Calculated properties

With transition-state theory on rev-vdW-DF2//r2SCAN+rVV10, we obtain for the reaction O-Mo(NMe2)3* + H2O → O-Mo(NMe2)2(OH)* + HNMe2 (co-reactant's ligand exchange; following O-H* + Mo(NMe2)4 → O-Mo(NMe2)3* + HNMe2; the grafted Mo is bonded to one O of the surface) on α-cristobalite SiO2(101) with 4.9 single silanols per nm² (1.63 nm² cell) (remark: r2SCAN+rVV10 missed its lab check on barriers; a lower path may exist; the products lie above the transition state) a log10 of the rate of crossing the barrier in s⁻¹ (from the gas at 1 Torr, per free site, 100 °C) of 4.5, a log10 of the rate of crossing the barrier in s⁻¹ (from the gas at 1 Torr, per free site, 200 °C) of 3.8, a log10 of the rate of crossing the barrier in s⁻¹ (from the gas at 1 Torr, per free site, 300 °C) of 3.3, a log10 of the rate of crossing the barrier in s⁻¹ (from the gas at 1 Torr, per free site, 400 °C) of 3.0, a log10 of the rate constant of crossing the barrier in s⁻¹ (from the adsorbed state, 100 °C) of 8.3 and a log10 of the rate constant of crossing the barrier in s⁻¹ (from the adsorbed state, 200 °C) of 9.0.
With r2SCAN molecular dynamics, we obtain for one impact of a neutral 14.3 eV Xe atom on pristine Pt(111) (polar angle of incidence 45°, impact parameters of 1.61 Å and 0.84 Å with respect to two first-layer Pt atoms, surface temperature 0 K, depth counted downward from the top host atom) (remark: one trajectory, not a mean) a kinetic energy of the projectile (at 77.3 fs) of 9.81 eV, a kinetic energy of the projectile (at 91.3 fs) of 9.20 eV, a kinetic energy of the projectile (at 144.9 fs) of 9.33 eV, a kinetic energy of the projectile (at 196.9 fs) of 9.73 eV, a kinetic energy of the projectile (at 231.3 fs) of 9.70 eV and a kinetic energy of the projectile (at 283 fs) of 9.63 eV.